Calculations on a surface O atom (bonded to H and 2 Zr; 0.1 Å below the adsorbate-free surface's top heavy atom) beside reacted MeOH (split into CH3O (on Zr) and H (on O)) on bare m-ZrO2(001) surface (at a coverage of 0.93/nm²) with r2SCAN+rVV10 (remark: the surface is metastable, as it has a lower form; other products may be lower) yield a length of the O–H bond of 0.97 Å, an O-Zr bond length (min) of 2.16 Å and a maximum O–Zr bond length of 2.44 Å. Calculations on a surface O atom (bonded to H and 3 Al; donating an H bond to Cl; 0.1 Å above the adsorbate-free surface's top heavy atom) beside reacted HCl (split into Cl (on Al) and H (on O)) on pristine α-Al2O3(1-102) (at a coverage of 0.82/nm²) with r2SCAN+rVV10 (remark: other products may be lower) yield a length of the O–H bond of 0.99 Å, an O-Al bond length (min) of 1.85 Å, a maximum O–Al bond length of 2.17 Å and a length of the hydrogen bond donated to chlorine, measured between H and the acceptor of 2.05 Å. With r2SCAN+rVV10, we obtain for a surface O atom (bonded to H, and to Si of the adsorbate; donating an H bond to O; 1.4 Å above the adsorbate-free surface's top heavy atom) beside reacted SiF2 (turned into F2HOSi (with OH from the slab, on Si)) on Si(100)-(2×1), with one OH and one H on each dimer, and every OH on the same side of the row (coverage 0.85 per nm²) (remark: the surface is metastable, as it has a lower form; other products may be lower) a length of the O–H bond of 0.97 Å, an O–Si bond length to the adsorbate of 1.61 Å and a length of the hydrogen bond donated to oxygen, measured between H and the acceptor of 1.86 Å. Calculations on an O atom (in C6H17HfN2O; bonded to H and Hf; donating an H bond to O) of the adsorbed product of the step O-Hf(NEtMe)3* + H2O → O-Hf(NEtMe)2(OH)* + HNEtMe (earlier: Hf(NEtMe)4 binds at O-H and loses NEtMe as HNEtMe) on amorphous HfO2 with 6.7 OH per nm² (coverage 0.84 per nm²) with r2SCAN+rVV10 (remark: one small patch, and a learned potential made the glass; the product may have lower forms) yield a length of the O–H bond of 0.96 Å, a length of the O–Hf bond of 1.95 Å, a length of the hydrogen bond donated to oxygen, measured between H and the acceptor of 2.09 Å and a height h above the top non-H atom of the adsorbate-free slab of -0.3 Å. Calculations on a surface O atom (bonded to H and Si, and to Hf of the adsorbate; donating an H bond to O; 0.1 Å above the adsorbate-free surface's top heavy atom) beside the adsorbed product of the step O-Hf(NEtMe)3* + O → O-HfO(NEtMe)2* + NEtMe (earlier: Hf(NEtMe)4 binds at O-H and loses NEtMe as HNEtMe) on (101) surface of α-cristobalite SiO2 with a single-silanol density of 4.9 nm⁻² (at a coverage of 0.61/nm²) with r2SCAN+rVV10 (remark: the product may have lower forms) yield a length of the O–H bond of 1.00 Å, a length of the O–Si bond of 1.65 Å, an O–Hf bond length to the adsorbate of 2.43 Å and a length of the hydrogen bond donated to oxygen, measured between H and the acceptor of 1.73 Å. With r2SCAN+rVV10, we obtain for a surface O atom (bonded to H and Al, and to Mo of the adsorbate; donating an H bond to O; 0.1 Å above the adsorbate-free surface's top heavy atom) beside intact adsorbed MoO2Cl2 on (0001) face of AlN with three quarters of its outermost aluminum atoms bound to OH and the remainder to H2O (at a coverage of 1.00/nm²) (remark: the slab has an unscreened polarization field; the surface is metastable, as it has a lower form) a length of the O–H bond of 1.03 Å, a length of the O–Al bond of 1.84 Å, an O–Mo bond length to the adsorbate of 2.16 Å and a length of the hydrogen bond donated to oxygen, measured between H and the acceptor of 1.55 Å. With r2SCAN+rVV10, we obtain for an O atom (in C2H7GaNO; bonded to H and Ga) of the adsorbed product of the step O-Ga(NMe2)2* + H2O → O-Ga(NMe2)(OH)* + HNMe2 (earlier: Ga(NMe2)3 monomer binds at O-H and loses NMe2 as HNMe2) on hydroxylated wurtzite ZnO(0001) (5.6 bridging OH/nm²) (at a coverage of 0.92/nm²) (remark: the slab has an unscreened polarization field; the product may have lower forms) a length of the O–H bond of 0.96 Å, a length of the O–Ga bond of 1.81 Å and a height h above the top non-H atom of the adsorbate-free slab of 3.2 Å.